First-principles data

At the HSE06-D3(BJ)//r²SCAN+rVV10 level, the reaction O-H* + SnCl4 → O-SnCl3* + HCl (first ligand exchange) on α-Al₂O₃(0001) hydroxylated to 15.3 bridging OH/nm² (calculated in a cell of 1.37 square nanometers) shows a computed E_LUMO − E_HOMO of the thin slab before the step (surface states counted) of 5.65 eV, a slab HOMO energy vs. vacuum before reaction of -6.32 eV, a lowest unoccupied energy level of the starting slab with respect to vacuum of -0.67 eV, a computed E_gap (thin slab, incl. surface states, after reaction, any gas product removed) of 5.35 eV, a vacuum-referenced highest occupied level of the reacted slab once any volatile product has desorbed of -7.90 eV and an E_LUMO of the reacted slab vs. vacuum (any gas-phase product removed) of -2.55 eV. At the HSE06-D3(BJ)//r²SCAN+rVV10 level, the etch step (*Si)GeCl3 → *SiCl + GeCl2(g) (GeCl2 leaving; once the site has reacted with 2 Cl2) on (100) surface of Si₀.₅Ge₀.₅ in the 2×1 reconstruction with one Cl at each end of every dimer (at the Ge that starts bonded to Cl at 2.18, Cl at 2.18, Cl at 2.20, Cl at 2.77 and Si at 2.53 Å, whose 2.18 Å bond breaks, whose 2.53 Å bond breaks, 1.22 nm² cell) (remark: includes the strain of a crowded layer; its k-points omit Γ, so the gap may be too wide; one random arrangement of the alloy) shows a computed thin-slab energy gap before the reaction step, taking surface states into account of 1.97 eV, a slab HOMO energy vs. vacuum before the reaction step of -6.87 eV, a pre-reaction lowest unoccupied energy level of the slab with respect to vacuum of -4.90 eV and a computed band gap of the thin slab at the transition state, including surface states of 1.83 eV.